{"compound": "orthorhombic ZrTaHf6", "space_group": "Amm2", "method": "WC", "near-Fermi-level density of states (DOS, window half-width ≈ 0.2 eV) [states/eV per atom]": 0.997}
{"compound": "LiSmS2", "space_group": "R-3m", "method": "r²SCAN", "near-Fermi-level density of states (DOS, window half-width ≈ 0.2 eV) [states/eV per atom]": 0.586, "average vF [10⁵ m/s]": 0.752, "spin polarization near EF [%]": 99.99, "maximum spin magnetic moment on a single atom [μ_B]": 5.139}
{"compound": "hexagonal La2PtP2", "space_group": "P63/mmc", "method": "GGA-PBEsol", "near-Fermi-level density of states (DOS, window half-width ≈ 0.2 eV) [states/eV per atom]": 0.331}
{"compound": "tetragonal NiPdHg2", "space_group": "P4/mmm", "method": "AM05", "near-Fermi-level density of states (DOS, window half-width ≈ 0.2 eV) [states/eV per atom]": 0.377}
{"compound": "trigonal IrRu4Ag3", "space_group": "P3m1", "method": "r²SCAN", "near-Fermi-level density of states (DOS, window half-width ≈ 0.2 eV) [states/eV per atom]": 0.691}
{"compound": "rhombohedral Nb6Re", "space_group": "R-3", "method": "MS2", "near-Fermi-level density of states (DOS, window half-width ≈ 0.2 eV) [states/eV per atom]": 0.953}
{"compound": "orthorhombic Mg4Ce2PtCu", "space_group": "Amm2", "system": "+1.12% shear strain between [100] and [010]", "method": "GGA-PBEsol", "near-Fermi-level density of states (DOS, window half-width ≈ 0.2 eV) [states/eV per atom]": 2.602, "spin polarization near EF [%]": 70.88, "maximum spin magnetic moment on a single atom [μ_B]": 0.741, "energy difference ΔE with respect to the unstrained lattice [meV atom⁻¹]": 0.473, "stress in shear [GPa]": 0.627}
{"compound": "Co3FeAl4", "space_group": "P4/mmm", "method": "TASK", "near-Fermi-level density of states (DOS, window half-width ≈ 0.2 eV) [states/eV per atom]": 0.435, "spin polarization near EF [%]": -47.43, "maximum spin magnetic moment on a single atom [μ_B]": 1.751}
{"compound": "orthorhombic GeSn6C", "space_group": "Amm2", "method": "SCAN", "near-Fermi-level density of states (DOS, window half-width ≈ 0.2 eV) [states/eV per atom]": 0.275}
{"compound": "tetragonal Sr2TaPt4Si3", "space_group": "P-4m2", "method": "r2SCAN+SOC", "near-Fermi-level density of states (DOS, window half-width ≈ 0.2 eV) [states/eV per atom]": 0.535}
{"compound": "β-MoB", "space_group": "Cmcm", "system": "+0.5% biaxial strain in the (100) plane", "method": "HSE", "near-Fermi-level density of states (DOS, window half-width ≈ 0.2 eV) [states/eV per atom]": 0.344, "average vF [10⁵ m/s]": 7.292, "energy difference ΔE with respect to the unstrained lattice [meV atom⁻¹]": 1.046, "mean in-plane stress σ∥ (positive = tensile) [GPa]": 3.385}
{"compound": "monoclinic ReSSe", "space_group": "Cm", "method": "rev-vdW-DF2", "near-Fermi-level density of states (DOS, window half-width ≈ 0.2 eV) [states/eV per atom]": 0.441, "Hill-averaged shear modulus GH [GPa]": 26.68, "Young's modulus (Voigt–Reuss–Hill average) [GPa]": 67.91, "polycrystalline Poisson's ratio ν (Hill average)": 0.273}
{"compound": "PtZn7", "space_group": "Fm-3m", "method": "HSE", "near-Fermi-level density of states (DOS, window half-width ≈ 0.2 eV) [states/eV per atom]": 0.182}
{"compound": "BaPdIrSi2", "space_group": "I-4m2", "method": "GGA-PBEsol", "near-Fermi-level density of states (DOS, window half-width ≈ 0.2 eV) [states/eV per atom]": 0.595}
{"compound": "rhombohedral In4NPSb2", "space_group": "R3m", "system": "-3% biaxial strain in the (0001) plane", "method": "GGA-PBEsol", "near-Fermi-level density of states (DOS, window half-width ≈ 0.2 eV) [states/eV per atom]": 0.231, "energy difference ΔE with respect to the unstrained lattice [meV atom⁻¹]": 14.44, "mean in-plane stress σ∥ (positive = tensile) [GPa]": -2.773}
{"compound": "PtNi2Ga", "space_group": "I-4m2", "system": "at 5 GPa", "method": "MS1", "near-Fermi-level density of states (DOS, window half-width ≈ 0.2 eV) [states/eV per atom]": 1.286, "average vF [10⁵ m/s]": 2.201}